[r2SCAN] Ga2AlP3 [C2]: cell length a = 12.20 Å, lattice parameter b = 5.458 Å, c-axis length = 7.718 Å, D_calc = 3.532 g/cm³, mean nearest-neighbour (NN) spacing = 2.362 Å, conventional unit cell angle β = 108.4 deg
[vdW-DF-C09] (11-20) HgO₂Sr surface [#166], 11.5 Å slab: theoretical direct band gap = 2.050 eV
[HSE06] FrRb2Au3Bi2 [R-3m], Ge substituting for Bi, 1 in 8: net spin magnetisation per cell = 1 μ_B, highest spin moment of any atom = 0.193 μ_B
[MS1] Pt2Cu [Cmcm], (100) surface, 7.5 Å film: electronic density of states near the Fermi level (within about 0.2 eV) = 1.160 states/eV per atom